1. rhombohedral Ca3Sb2S4Te2 [R-3m, no. 166], P-for-S substitution (next to 3 Ca and 3 Sb), 1-in-16 replacement: r2SCAN+D3(BJ) substitution energy 2.13 eV
2. tetragonal MnRh2Al3 [P4/mmm, no. 123]: PBEsol (remark: without LO-TO splitting) maximum zone-center phonon frequency (no LO-TO splitting) 409 1/cm
3. tetragonal Hf2MnIr [P4/mmm, no. 123], Co-for-Ir substitution, 1-in-8 replacement: MACE-MPA-0 (machine-learned potential) substitution energy 1.08 eV
4. pyrite-type CdO2, F-for-O substitution, 1-in-16 replacement: HSE06 (remark: doubtful: it includes the strain energy of another functional's geometry) substitution energy -0.75 eV